DFT results

## SiO₂-on-GaN heterostructure with (11̄00) substrate orientation, model's 14 Si atoms bonded to three O and one N in the amorphous SiO2 in a stack
PBEsol on HSE06 geometries results
remark: atoms' shifts narrowly missed their lab check; one small model of the interface; the frozen core made Si's shifts 12% too large in test molecules
average initial-state binding-energy shift ΔE_B of the Si 2p level from its mean in the interior of the amorphous SiO₂: -0.08 eV
minimum initial-state Si 2p core-level shift relative to the mean line inside the amorphous SiO₂: -0.43 eV
max initial-state ΔE_B(Si 2p) relative to the average E_B inside the amorphous SiO₂: 0.66 eV

## Si-N hydrolysis of Si(OSiH₃)(NH₂)₂-NHSiH₃ (SiON cluster model) by H2O(l), associative reaction in pure water with 3 more waters included explicitly
PBE0-D3(BJ)/SMD//B3LYP-D4 results
remark: this method missed its lab check; in ωB97M-V/SMD it lies below a neighboring minimum, so is no barrier from that side
ΔG‡(TS2, H transfer) measured from the separated reactants at 25 °C: 29.3 kJ mol⁻¹
free energy of the H-transfer transition state TS3 relative to the isolated reactants at 25 °C: 27.3 kJ mol⁻¹

## aqueous equilibrium [Fe(C2H9N2)(OH)(H2O)4]³⁺ ⇌ [Fe(C2H8N2)(OH)(H2O)3]²⁺ + H2O + H⁺, ligand, in any protonation state: ethylenediamine
PBE0-D3(BJ)/SMD//B3LYP-D4 with 12 explicit outer waters results
remark: the same calculation in ωB97M-V/SMD missed its lab check; the method's mean absolute error on like measurements is 2.2 log units
acid dissociation constant (pKa) at 25 °C: 1.1

## Mo(110) (clean surface), butylamine adsorbed, simulation cell cross-section 1.12 nm²
r²SCAN+rVV10 results
difference in cell dipole moment, after minus before adsorption (positive if its positive end points outward): 0.66 e Å
work-function shift on adsorption: -1.09 eV
ZPE correction to the adsorption energy: 0.02 eV
harmonic-limit adsorption entropy at 250 °C, 1 bar: -185 J/(mol K)

## otherwise clean Si(001)-2×1 with rebonded SB steps, reaction H* + H* → H2(g) (recombinative desorption) at two neighbouring rebonded atoms at a step's foot (Si-H and Si-H), 4.73 nm² cell
rev-vdW-DF2//r²SCAN+rVV10 results
remark: r2SCAN+rVV10 missed its lab check on barriers; a structure isn't fully relaxed; its electronic state is in doubt; no saddle was found; other bonds change too; the steps were kept buckled, though a level form with spins is lower in some methods
activation energy: 1.99 eV

## pristine α-Al₂O₃(0001), Ru atom (bonded to 10 C, and to Al of the surface) of intact adsorbed RuCp2, surface coverage 0.73 nm⁻²
r²SCAN on r²SCAN+rVV10 geometries results
Bader effective charge of ruthenium in the ground state: 0.35 e
Bader charge on core-ionised Ru, counting the hole's positive charge: 0.18 e
adsorbate's uptake of Bader electrons in response to core ionisation (overstates the charge transfer): 0.11

## Mn-doped Σ9 (221)[11̄0] symmetric tilt grain boundary in fcc Cu, taking the place of copper atoms, 2.61 solute atoms per square nanometre
r²SCAN + Landauer transport results
remark: this method missed its lab check on pure metals' clean boundaries; the functionals differ widely on the added resistance; what a magnetic solute adds depends strongly on the functional; may not be converged
segregation-induced change in GB specific resistance: 0.029 fΩ m²
area-specific resistance: 0.279 fΩ m²
average reflection probability R: 24.1 %
Landauer conductance divided by cross-sectional area: 0.8650 ×10¹⁵ S/m²

## an isolated pair of neutral K and V atoms, lowest electronic state found, positive if the V end is positive
scalar-relativistic r²SCAN results
dipole moment function μ(R) at R = 1.1 Å: 0.90 D
dipole moment function μ(R) at R = 1.2 Å: 0.67 D
dipole moment function μ(R) at R = 1.3 Å: 0.18 D
dipole moment function μ(R) at R = 1.4 Å: -0.45 D
dipole moment function μ(R) at R = 1.5 Å: -1.16 D
dipole moment function μ(R) at R = 1.6 Å: -1.93 D

## aqueous cleavage of the B-O bond of [B(OH)F2-OSiH3]⁻ (a cluster model of borosilicate glass) by water, 3 further explicit waters, in pure water, dissociative path
LC-ωPBE-D3(BJ)/SMD//B3LYP-D4 results
remark: this method missed its lab check; rough, as its top isn't a saddle
ΔG‡ at 25 °C (maximum rise in G from the reactants or any prior minimum): 113.6 kJ mol⁻¹
log10 of the Eyring rate constant per bond (s⁻¹) in pure water at 25 °C: -7.1

## gas-phase dissociative ionization e⁻ + SbH(NHMe)2 → SbH(NHMe)⁺ + NHMe + 2 e⁻
B2GP-PLYP-D3(BJ)//ωB97X-D3(BJ) results
remark: not checked against measurements
thermochemical threshold at 0 K: 9.29 eV

## adsorbed COS on a bare monoclinic HfO₂ (1̄11) surface, molecular adsorbate, areal density 0.76 nm⁻²
rev-vdW-DF2//r²SCAN+rVV10 results
remark: not checked against measurements
binding energy to the surface (negative if bound): -1.11 eV

## aqueous-phase scission of the vanadium–oxygen bond in VO(OH)₂-OVO(OH)₂ (a molecular model for V₂O₅) by H₃PO₄, extra explicit waters: 3, etchant: 1 M, path: new group binds to the metal first
ωB97M-V/C-PCM//B3LYP-D4 results
remark: this method missed its lab check; includes the metal's uptake of water; the metal may hold too few waters; forms with a further bridge, which can be much lower, were left out
free energy of the pre-reaction complex with respect to the isolated reactants at 25 °C: 47.0 kJ mol⁻¹
free energy of the V–O bond-forming transition state TS1 relative to the isolated reactants at 25 °C: 45.6 kJ mol⁻¹
Gibbs free energy of the first intermediate (bond intact, new non-water ligand on the metal) relative to the separated reactants at 25 °C: 9.9 kJ mol⁻¹
Gibbs free energy of the second intermediate (bond intact, new non-water ligand on the metal) relative to the separated reactants at 25 °C: 53.1 kJ mol⁻¹
ΔG‡ for V-O bond cleavage via TS3 measured from the separated reactants at 25 °C: 52.5 kJ mol⁻¹
ΔG of the product complex vs. separated reactants (25 °C): 48.2 kJ mol⁻¹

## H₂O/Cu₂O(111), clean surface, molecular adsorbate, areal density 0.81 nm⁻²
r²SCAN+rVV10 results
binding energy to the surface (negative if bound): -1.04 eV

## polar Pca2₁ phase of Hf₀.₅Zr₀.₅O₂ with 6.25 cat.% Ce, film orientation (111), biaxial strain 0%, one Hf₁₅Zr₁₅Ce₂O₆₄ SQS, switching path: uniform, via tetragonal
r²SCAN+rVV10 results
volume per cation at the transition state: 33.93 Å³
calculated band gap (at the transition state): 2.64 eV

## low-density a-InGaZnO₄ (ρ = 5.24 g/cm³), In atom (with a share of the trapped electrons; neighbours O at 2.14, 2.22 and 2.27 Å; nearest metal Zn at 2.80 Å; 3.99 Å from the defect) at interstitial H (charge -1; as a hydroxyl; nearest metals Ga at 2.3 Å, Zn at 2.6 Å, Ga at 2.7 Å, Ga at 3.0 Å and In at 3.6 Å)
r2SCAN results
remark: a learned potential made the glass; metals trap two of the electrons, and in HSE06 such forms are almost never as stable as charge +1
increase in s-electron count within the atomic sphere relative to the same atom without the defect: 0.15

## alpha-cristobalite SiO₂ (101) surface, single silanol coverage 4.9 /nm², reaction O-H* + SiPh(OMe)3 → O-Si(OMe)3* + C6H6 (first ligand exchange), periodic surface cell, 1.63 nm²
ωB97M-V//r²SCAN+rVV10 results
remark: r2SCAN+rVV10 missed its lab check on barriers
barrier height referenced to the adsorbed state: 1.91 eV
transition-state energy relative to the separated reactants: 0.74 eV
reverse barrier from the adsorbed products: 3.02 eV
overall activation energy, largest rise from any state to a later one, with desorption included: 1.91 eV

## wurtzite Al₀.₇₅Sc₀.₂₅N with silicon substituted on 6.25% of cation sites and a compensating cation-vacancy concentration of 2.08% of cation sites, (0001) thin film under -2% biaxial strain, one quasirandom Al₃₂Sc₁₂Si₃N₄₈ supercell
PBEsol results
remark: the same calculation in r2SCAN+rVV10 missed its lab check
electromechanical coupling coefficient k_t²: 9.6 %

## a-SiO₂ (1 OH per 6 Si, Si₃₆O₇₅H₆ supercell), reaction Si-OH + H2 → Si-H + H2O of one molecule with one Si-OH bond, at one typical 1.61 Å bond of the attacked SiO4 unit, leaving O attached to 1 H and 1 Si, its other bond at 127° to this one
r²SCAN+rVV10 results
remark: not checked against measurements; the glass is a bond-switching model
encounter complex energy relative to the infinitely separated molecule and glass: -0.12 eV

## reaction iPr-amd* → CH3CH(CH2)NC(CH3)NCH(CH3)CH3* + H* on Al/Ni-terminated NiAl(110), iPr-amd: N,N'-diisopropylacetamidinate
r²SCAN+rVV10//rev-vdW-DF2 results
remark: not checked against measurements
ΔE of reaction with adsorbates at infinite separation: 0.22 eV

## amorphous In-Ga-Zn-O (In:Ga:Zn = 1:3:2), In atom (bonded to 4 O; 3.08 Å from the defect) at interstitial H (charge +1; as a hydroxyl; nearest metals Zn at 2.4 Å, Ga at 2.4 Å, In at 2.7 Å, Zn at 3.1 Å and In at 3.1 Å)
r2SCAN results
remark: not checked against measurements; a learned potential made the glass; without the cell's charged background, about 0.2 eV higher per unit of positive charge; with the core hole its sign may differ
In 1s XPS binding energy shift (initial-state approximation) referenced to the mean of all In sites in the defect-free film: 0.40 eV
defect-induced initial-state shift in the In 1s binding energy of the same atom: 0.34 eV

## amorphous In-Ga oxide (In:Ga = 1:5), O atom (bonded to 1 In and 2 Ga; 1.58 Å from the defect) at interstitial H (charge -1; as a hydroxyl; nearest metals Ga at 2.3 Å, Ga at 2.4 Å, In at 2.6 Å, Ga at 2.8 Å and Ga at 3.0 Å)
r2SCAN results
remark: not checked against measurements; a learned potential made the glass; metals trap two of the electrons, and in HSE06 such forms are almost never as stable as charge +1; without the cell's charged background, about 0.2 eV higher per unit of positive charge; with the core hole its sign may differ
O 1s XPS binding energy shift (initial-state approximation) referenced to the mean of all O sites in the defect-free film: -0.52 eV
defect-induced initial-state shift in the O 1s binding energy of the same atom: -1.14 eV

## w-aluminum nitride, Ge atom occupying a N lattice site (Ge_N), charge -1, atom: Ge with 4 Al at 2.20 to 2.23 Å, part of the defect
r2SCAN results
ground-state partial charge on germanium from Bader analysis: -2.71 e

## 4H-silicon carbide, Si vacancy (V_Si), 4H host, defect of charge -4 at the Si site having 4 C atoms between 1.88 and 1.89 Å away
r2SCAN results
C Bader charge (mean of 4 atoms, 2.1 Å from defect centre): -2.64 e
Si Bader charge (mean of 12 atoms, 3.0 Å from defect centre): 2.74 e

## hydrogen at the coincidence-lattice interface between Ru(0001) and the O-terminated (0001) face of α-quartz SiO₂, 1 solute per 0.82 nm², 13:4 surface unit cell match, twist angle 13.9°, SiO₂ strain -0.9% and -0.9%
r2SCAN results
remark: this method missed its lab check; an idealized interface, with no sites tried inside the SiO2; the fracture surfaces are metastable; the bare oxygen-rich face may have a lower form
ΔW_sep per solute atom (Rice-Wang), solute on the Ru fracture surface, negative for embrittlement: -0.27 eV
change in work of separation per unit area (solute on the Ru fracture surface): -0.05 J m-2

## the reaction SiBrCl* → SiCl* + Br* on Si-terminated C54-TiSi2(111)
harmonic transition-state theory on rev-vdW-DF2 results
remark: this method missed its lab check on barriers; the saddle has no imaginary mode on a rigid slab; the saddle is mainly another motion than the bond's breaking
log10 of the forward rate coefficient in s⁻¹ at 200 °C: 8.1
log10 of the forward rate coefficient in s⁻¹ at 300 °C: 8.9
log10 of the forward rate coefficient in s⁻¹ at 400 °C: 9.5
log10 of the site-normalized backward rate constant in s⁻¹ at unit coverages, 300 °C: 8.9

## reaction of adsorbed RhF₆ with adsorbed H to form adsorbed RhF₅ and HF on silicon-terminated RhSi(011) (MnP-type structure with b < a < c)
harmonic transition-state theory on r²SCAN+rVV10//rev-vdW-DF2 results
remark: the same calculation in rev-vdW-DF2 missed its lab check on barriers; only an estimate, as no saddle converged; further bonds break past the saddle
log10 of the forward rate constant in site⁻¹ s⁻¹ at 200 °C and unit coverages: 2.0
log10 of the forward rate constant in site⁻¹ s⁻¹ at 300 °C and unit coverages: 4.0
log10 of the forward rate constant in site⁻¹ s⁻¹ at 400 °C and unit coverages: 5.4
log10 of the site-normalized backward rate constant in s⁻¹ at unit coverages, 300 °C: -7.9

## the gas-phase reaction Ir(iPr-amd)(C2H4)2 → Ir(C2H4)2 + iPr-amd, iPr-amd: N,N'-diisopropylacetamidinato
a collision-limit estimate on ωB97M-V//PBE0-D3(BJ) results
remark: not checked against measurements; unsure, as CCSD(T) disagrees
upper bound on log10(k∞/s⁻¹) at 200 °C: -14.8
upper bound on log10(k∞/s⁻¹) at 300 °C: -8.5
upper bound on log10(k∞/s⁻¹) at 400 °C: -4.1

## transformation of Cl₂ plus Si(OH)₃(SiH₃) into SiCl(OH)₃ plus SiH₃Cl under aqueous conditions, non-ionized species at 1 mol·L⁻¹ in pure water, solvent not modeled explicitly
ωB97M-V/SMD//B3LYP-D4 results
remark: checked against only a few measurements
reaction Gibbs energy Δ_rG at 25 °C: -391.3 kJ mol⁻¹
change in electronic energy on reaction: -392.3 kJ mol⁻¹

## lone ruthenium (Ru) atom on free-standing monolayer h-BN with an isolated B vacancy, lattice stretched 4% in both in-plane directions, at the site where it adsorbs
r²SCAN+rVV10 results
remark: this method missed its lab check
perpendicular distance from the mid-plane of the sheet: 0.96 Å

## Ag_5 cluster on the clean GaAs(110) surface, unreacted with the surface
rev-vdW-DF2 results
remark: the same calculation in r2SCAN+rVV10 missed its lab check; the flat form isn't level
energy of the heaped or upright form less the flat-lying form: 0.29 eV

## dissociation step *Hf(NH)Cl₃ → *HfCl₃ + *NH on the (100) facet of HfN terminated by both Hf and N
harmonic transition-state theory on optB88-vdW//rev-vdW-DF2 results
remark: the same calculation in rev-vdW-DF2 missed its lab check on barriers; only an estimate, as no saddle converged
log10 of the forward rate coefficient in s⁻¹ at 200 °C: -13.3
log10 of the forward rate coefficient in s⁻¹ at 300 °C: -8.8
log10 of the forward rate coefficient in s⁻¹ at 400 °C: -5.6

## adsorbed Ta(NH)F₄ on ε-TaN(101̄1) (N termination)
rev-vdW-DF2 results
remark: some starts fell apart, so it may be short-lived
d_min(Ta–N), adsorbate Ta to surface N: 2.12 Å
shortest bond between an Ta atom of the adsorbate and an Ta atom of the surface: 3.01 Å
d_min(F–Ta), adsorbate F to surface Ta: 2.07 Å
d_min(N–Ta), adsorbate N to surface Ta: 2.12 Å
r_max(Ta–F), adsorbate-internal bonds: 2.15 Å
Ta-N bond length of the adsorbed species: 2.02 Å